Simulation summary

amorphous In-Zn oxide (In:Zn = 1:5), O atom (neighbours Zn at 1.91 Å (which has 3 O), Zn at 1.98 Å (4 O), Zn at 2.05 Å (4 O), In at 2.27 Å (5 O); 1.65 Å from the defect) at an O vacancy (charge +2; the missing O was bonded to 4 Zn; nearest metals Zn at 1.9 Å, Zn at 2.2 Å, Zn at 2.5 Å, Zn at 2.5 Å and Zn at 3.3 Å) by HSE06 on r2SCAN geometries (remark: such values missed their lab check; a learned potential made the glass; the sign means little, as η is near 1) => ¹⁷O NMR quadrupolar coupling parameter C_Q -1.84 MHz, quadrupole asymmetry parameter η 0.97